First-principles data

GGA-PBEsol run on magnesium scandium boride (MgScB4) (Pmma), 2/2 SL finished: Debye temperature from elastic constants = 1108 K
GGA-PBEsol run on Zr4PtZn intermetallic (Cmmm) finished: Debye temperature from elastic constants = 266.4 K
GGA-PBEsol run on Sn2CGe (P3m1) finished: Debye temperature from elastic constants = 278.6 K
HSE run on Ta2AuAl intermetallic (P4/mmm) finished: Debye temperature from elastic constants = 305.6 K